DFT results

Compound & Symmetry & Method & Remark & Net magnetic moment [μB per atom] \\
\hline
Bi3InSe6 & P21/m & r²SCAN+rVV10 & - & 0.00 \\
Cs2TiCl6 & Fm-3m & PBE & - & 0.00 \\
CoCaPH & P4/nmm, No. 129 & r2SCAN & the magnetic order is undecided & 0.11 \\
barium nickel fluoride (BaNiF$_{4}$) & Cmc2$_{1}$, No. 36 & r2SCAN & - & 0.00 \\
PtMnTi & P4/nmm, No. 129 & r2SCAN & the magnetic order is undecided & 0.15 \\
Cs2FeVF6 & C2 & r²SCAN+U & - & 0.00 \\
arsenic trichloride (AsCl$_{3}$) & P2$_{1}$2$_{1}$2$_{1}$, No. 19 & r²SCAN+rVV10 & - & 0.00 \\
LaMn12B6 & R-3m & LDA & - & 0.00 \\
Na2CdS2 & P-4m2 & r2SCAN & - & 0.00 \\
ordered CsI$_{0.5}$Br$_{0.5}$ & P4/mmm, No. 123 & HSE06 & - & 0.00 \\
Sn$_{4}$PdNa$_{2}$Cs$_{2}$ & C2/c, No. 15 & PBE & - & 0.00 \\
Rh$_{4}$YSi$_{4}$ & I4/mmm, No. 139 & r2SCAN & - & 0.00 \\
RuFeNa$_{2}$O$_{6}$ & R3, No. 146 & r2SCAN & - & 0.00 \\
potassium hexafluorobromate (KBrF$_{6}$) & Fm$\bar{3}$m, No. 225 & PBE0 & - & 0.00 \\
NbBAs & P63/mmc & PBE & - & 0.00 \\
Ni$_{12}$Sr & I4/mmm, No. 139 & r2SCAN & - & 0.61 \\
PuPt2 & Fd-3m & PBE & - & 1.74 \\
RuYPb$_{2}$O$_{6}$ & C2/m, No. 12 & r2SCAN & - & 0.00 \\
rubidium hexachloroplatinate & Fm-3m & r²SCAN+rVV10 & - & 0.00 \\
La2CoO3F3 & C2/c & r2SCAN & - & 0.00 \\
potassium dodecahydro-closo-dodecaborate (K$_{2}$B$_{12}$H$_{12}$) & Fm$\bar{3}$, No. 202 & r²SCAN+rVV10 & - & 0.00 \\
BeB2O4 & Iba2 & r²SCAN+rVV10 & - & 0.00 \\
MnNa$_{3}$O$_{4}$ & Pmn2$_{1}$, No. 31 & r²SCAN+rVV10 & the magnetic order is undecided & 0.25 \\
Cu$_{3}$Te$_{2}$O$_{6}$Br$_{2}$ & C2/m, No. 12 & r²SCAN+rVV10 & - & 0.00 \\
Au$_{2}$Ni$_{2}$Cu$_{3}$O$_{8}$ & P$\bar{1}$, No. 2 & r²SCAN+U & - & 0.07 \\
Mg8O7F2 & P-1 & r²SCAN+rVV10 & - & 0.00 \\
GaIrLa & P4/nmm, No. 129 & PBE & - & 0.00 \\
Ga$_{2}$Pt$_{5}$Mn$_{4}$ & P4mm, No. 99 & r2SCAN & - & 0.00 \\
CuSb & P6$_{3}$/mmc, No. 194 & r²SCAN+rVV10 & - & 0.00 \\
RhMoGeAs & Pmn2$_{1}$, No. 31 & r2SCAN & - & 0.40 \\
Bi$_{3}$PbMg$_{2}$Rb$_{3}$ & Cmme, No. 67 & r²SCAN+rVV10 & - & 0.00 \\
KLuS$_{2}$O$_{8}$ & P$\bar{3}$m1, No. 164 & r2SCAN & - & 0.00 \\